Q: What does r2SCAN give for an O atom (bonded to 1 In, 1 Ga and 1 Zn; 3.06 Å from the defect) at an O vacancy (charge +2; the missing O was bonded to 1 In, 1 Ga and 1 Zn; nearest metals Ga at 1.8 Å, Zn at 1.8 Å, In at 2.2 Å, Zn at 2.8 Å and Zn at 3.3 Å) in low-density a-InGaZnO4 (ρ = 5.53 g/cm³) (remark: such values missed their lab check; a learned potential made the glass)?
A: The quadrupole coupling C_Q of ¹⁷O is 4.36 MHz and the field-gradient asymmetry η is 0.47.